Simulation summary

Task: estimate the r²SCAN+U, at 300 K with vibrations result for Fe8Sr11BaO24 (space group C2/m).
Answer: vibrationally corrected r²SCAN+U equilibrium volume at 300 K 14.22 A^3/atom